Calculated properties

Within r²SCAN, orthorhombic CoFeVO4 (space group #74) is found to have a formation energy of -1.9 eV/atom. monoclinic Pr3Si2O8Cl (space group #15) was studied in r²SCAN, where its formation energy equals -3.4 eV/atom. orthorhombic BaAu2Zn3 (space group #63) was studied in r²SCAN, where its formation energy equals -0.5 eV/atom. Within r²SCAN, cubic Li2NiCuH6 (space group #225) is found to have a formation energy of -0.2 eV/atom.